Simulation summary

Q: What does MS0 give for the (11-20) face of Sc2PBi (R3m) (7.4 Å film)?
A: The workfunction is 3.9 eV.